Simulation summary

crystal  functional  remark  result  measured
Im-3m tungsten (110)/P2_1/c tricalcium tungstate (010) stack  r2SCAN+rVV10 with HSE06 band edges  this method failed a lab check: a barrier's change between two metals on one substrate  Schottky barrier height for electrons 0.438 eV; Schottky barrier height for holes 4.18 eV  -
F-43m boron phosphide (110)/C2/c LSO (20-1) interface  r2SCAN+rVV10 with HSE06 band edges  -  valence band lineup (BP measured from Lu2SiO5) 2.97 eV; conduction band lineup (BP measured from Lu2SiO5) -1.59 eV  -
Fd-3m LaRh2 (110) deposited on Pna2_1 lithium triborate (100)  r2SCAN+rVV10  -  minimum distance across the interface d_min 2.18 angstrom; interface dipole -0.646 eV  -
Pm-3m KTaO3(100) on I-4 Cu2ZnSnS4(100)  r2SCAN+rVV10  -  work of interfacial separation 0.386 J/m^2; minimum distance across the interface d_min 1.67 angstrom; interface dipole -3.45 eV  -
T2-phase NbNaO3  DFT (r2SCAN)  -  mass per unit volume 4.58 g/cm³; decomposition energy (negative if stable) 15 meV/atom; cohesive energy 5.93 eV/atom  NbNaO3 (natroniobite): density 4.4 g/cm³ (natural mineral, specific gravity)
P4_12_12 tellurium dioxide (100) deposited on C2/c yttrium orthosilicate (11-1)  r2SCAN+rVV10  -  work of interfacial separation 1.10 J/m^2; minimum distance across the interface d_min 1.95 angstrom; interface dipole 1.13 eV  -
I4/mcm Cr5B3 (001) deposited on I-4 zinc aluminum selenide (100)  r2SCAN+rVV10  this method failed a lab check: work of separation  work of interfacial separation 2.14 J/m^2  -
R-3m PtCoO2(01-12) on R-3m PdCoO2(01-12)  r2SCAN+rVV10  -  work of interfacial separation 3.64 J/m^2; minimum distance across the interface d_min 1.88 angstrom; work function difference (PtCoO2 minus PdCoO2) 0.0192 eV  -
vertical PbFI/platinum diselenide heterostructure of monolayers  HSE06 with r2SCAN's spin-orbit shift  -  theoretical band gap E_g of PtSe2 1.74 eV; theoretical band gap E_g of PbFI 2.77 eV  -
Fm-3m silver (110)/R-3m LaSb5O12 (10-14) stack  r2SCAN+rVV10 with HSE06 band edges  this method failed a lab check: a barrier's change between two metals on one substrate  Schottky barrier height for electrons 1.59 eV; Schottky barrier height for holes 3.12 eV  -
R-3m Bi2GeTe4(0001) on Fm-3m Cs2SnCl6(111)  r2SCAN+rVV10 with HSE06 band edges  -  valence band lineup (Bi2GeTe4 measured from Cs2SnCl6) 2.81 eV; conduction band lineup (Bi2GeTe4 measured from Cs2SnCl6) -0.764 eV  -
R-3c calcium carbonate (10-14)/Pna2_1 zinc silicon nitride (010) interface  r2SCAN+rVV10 with HSE06 band edges  -  valence band lineup (CaCO3 measured from ZnSiN2) -1.74 eV; conduction band lineup (CaCO3 measured from ZnSiN2) 0.511 eV  -
P-62m TaN(10-10) on P21/c La2Si2O7(001)  r2SCAN+rVV10  -  minimum distance across the interface d_min 1.94 angstrom  -
C2/m yttrium disilicate (110)/F-43m cadmium selenide (110) interface  r2SCAN+rVV10 with HSE06 band edges  -  valence band lineup (Y2Si2O7 measured from CdSe) -2.33 eV; conduction band lineup (Y2Si2O7 measured from CdSe) 2.90 eV  -
Hg0.6875Zn0.3125S/Hg0.0625Mg0.9375S heterojunction, coherently strained to (110)-oriented GaAs  HSE06+SOC  -  conduction band lineup (Hg0.0625Mg0.9375S measured from Hg0.6875Zn0.3125S) 1.50 eV; valence band lineup (Hg0.6875Zn0.3125S measured from Hg0.0625Mg0.9375S) 1.23 eV; theoretical band gap E_g of Hg0.6875Zn0.3125S 1.06 eV; theoretical band gap E_g of Hg0.0625Mg0.9375S 3.79 eV  -
R-3m RbDyO2 (10-11)/F-43m zinc selenide (110) interface  r2SCAN+rVV10 with HSE06 band edges  4f levels left out  valence band lineup (RbDyO2 measured from ZnSe) -0.650 eV; conduction band lineup (RbDyO2 measured from ZnSe) 2.05 eV  -